With HSE06, we obtain for Sr₂ScPO₂ [I4/mmm] a formation enthalpy of -2.23 eV/atom.